DFT results

Q: What does r2SCAN give for intermetallic YHfAl (P4/nmm)?
A: The room-temperature resistivity is 77.0 μΩ cm.

Task: estimate the r2SCAN result for ZnBa2SbO6 (Fm-3m) (constrained to the Ba2MgSbO6 lattice) (remark: doubtful).
Answer: room-temperature resistivity 91.0 μΩ cm

Task: estimate the r2SCAN result for intermetallic TiPdAl (P-62m).
Answer: room-temperature resistivity 80.2 μΩ cm

Q: What does PBEsol give for Hf2CSb (R-3m)?
A: The room-temperature resistivity is 29.0 μΩ cm.

Task: estimate the PBEsol result for aluminum boride (Al2B) (R-3m).
Answer: room-temperature resistivity 5.7 μΩ cm

Q: What does PBEsol give for TaGeSi (C2/m)?
A: The room-temperature resistivity is 10.4 μΩ cm.
As measured, TaGeSi (P6222) has a resistivity of 60 μΩ cm (298 K).

Q: What does r2SCAN give for Au (gold) (Fm-3m) (ε_[111] = -0.75%, uniaxial) (remark: doubtful: the cell may not be fully relaxed)?
A: The room-temperature resistivity is 2.9 μΩ cm.
Experimentally, unstrained Au (Fm-3m) has a resistivity of 2.2 μΩ cm (bulk value).

Q: What does PBEsol give for Al2Cu2PtIrHf2 (P-4m2)?
A: The room-temperature resistivity is 94.9 μΩ cm.

Task: estimate the r2SCAN result for niobium zirconium titanium nitride (Nb2ZrTiN4) (P3m1).
Answer: room-temperature resistivity 67.0 μΩ cm

Task: estimate the r2SCAN result for intermetallic TiRu2AgAl2 (Cmmm).
Answer: room-temperature resistivity 20.3 μΩ cm

Q: What does PBEsol give for Nb2CN (P63/mmc)?
A: The room-temperature resistivity is 22.7 μΩ cm.

Task: estimate the r2SCAN result for IrAlO4 (Cmmm) (remark: doubtful).
Answer: room-temperature resistivity 24.9 μΩ cm

Q: What does PBEsol give for intermetallic NiRh2 (I4/mmm)?
A: The room-temperature resistivity is 8.1 μΩ cm.

Q: What does PBEsol give for barium palladium nickel silicide (BaPdNiSi) (R3m)?
A: The room-temperature resistivity is 18.4 μΩ cm.

Task: estimate the r2SCAN result for intermetallic CuNbAl2 (P4/mmm).
Answer: room-temperature resistivity 7.8 μΩ cm

Q: What does PBEsol give for magnesium titanium boride (MgTi2B6) (P6/mmm) (constrained to the MgSc2B6 lattice)?
A: The room-temperature resistivity is 17.9 μΩ cm.